First-principles data

Crystal  Symmetry  Functional  Result
NaCuCd2F8  Cmmm  DFT (r2SCAN)  mean Na Bader volume 8.4 Å^3; mean Cu Bader volume 7.1 Å^3; mean Cd Bader volume 14.5 Å^3; mean F Bader volume 15.0 Å^3
Ag2MnSe3  C2/c  DFT (r2SCAN)  mean Ag Bader volume 19.5 Å^3; mean Mn Bader volume 12.2 Å^3; mean Se Bader volume 26.8 Å^3
Ca(HF)(AsF6)2  P21/c, #14  DFT (r2SCAN)  mean Ca Bader volume 11.4 Å^3; mean As Bader volume 5.0 Å^3; mean H Bader volume 1.5 Å^3; mean F Bader volume 14.8 Å^3
Pd2Cu3Zn4  C2/m, #12  DFT (r2SCAN)  mean Pd Bader volume 16.8 Å^3; mean Cu Bader volume 12.3 Å^3; mean Zn Bader volume 11.8 Å^3
Sr2PdCmO6  P21/c  DFT (r2SCAN)  mean Sr Bader volume 16.5 Å^3; mean Pd Bader volume 10.9 Å^3; mean Bader volume per curium atom 14.8 Å^3; mean O Bader volume 13.3 Å^3
Rh5IrPd2  I4/mmm, #139  DFT (r2SCAN)  mean Rh Bader volume 13.7 Å^3; mean Ir Bader volume 14.9 Å^3; mean Pd Bader volume 14.6 Å^3
C24H10N2Na2O18Zn4  C2/m, #12  r²SCAN+rVV10  mean Na Bader volume 8.6 Å^3; mean Zn Bader volume 10.8 Å^3; mean C Bader volume 8.0 Å^3; mean O Bader volume 16.3 Å^3; mean N Bader volume 13.7 Å^3; mean H Bader volume 5.8 Å^3
AmAu4  I4/mmm  DFT (r2SCAN)  mean Am Bader volume 20.4 Å^3; mean Au Bader volume 21.4 Å^3
K2AgCoF6  Immm  r²SCAN+U  mean K Bader volume 20.1 Å^3; mean Ag Bader volume 17.3 Å^3; mean Co Bader volume 7.2 Å^3; mean F Bader volume 14.8 Å^3
CsSiB3O7  Pna21, #33  DFT (r2SCAN)  mean Cs Bader volume 37.4 Å^3; mean Si Bader volume 2.7 Å^3; mean B Bader volume 1.4 Å^3; mean O Bader volume 16.6 Å^3
BiGaO3  R3c, #161  DFT (r2SCAN)  mean Bi Bader volume 17.4 Å^3; mean Ga Bader volume 7.1 Å^3; mean O Bader volume 12.0 Å^3
Ba4Ce3O10  I4/mmm, #139  DFT (r2SCAN)  mean Ba Bader volume 25.8 Å^3; mean Ce Bader volume 15.0 Å^3; mean O Bader volume 16.0 Å^3
Nb2CrRh9  P4/mmm, #123  DFT (r2SCAN)  mean Nb Bader volume 11.8 Å^3; mean Cr Bader volume 9.8 Å^3; mean Rh Bader volume 15.2 Å^3
CaMg8Ga4  I4/mmm, #139  DFT (r2SCAN)  mean Ca Bader volume 16.7 Å^3; mean Mg Bader volume 10.2 Å^3; mean Ga Bader volume 40.8 Å^3
CaMn2(P2O7)2  P1, #1  r²SCAN+U  mean Ca Bader volume 12.4 Å^3; mean Mn Bader volume 8.4 Å^3; mean P Bader volume 2.8 Å^3; mean O Bader volume 15.1 Å^3
MgZn2In  Amm2, #38  DFT (r2SCAN)  mean Mg Bader volume 7.3 Å^3; mean Zn Bader volume 22.0 Å^3; mean In Bader volume 24.6 Å^3